{"compound": "Ti₂TaRu₃", "space_group": "P4/mmm, tetragonal", "system": "Ru(Ti) (q = 0) center, 24 atoms per supercell, pure elements as reference", "method": "PET-MAD-S 1.6 (machine-learned potential)", "formation enthalpy [eV]": 2.37}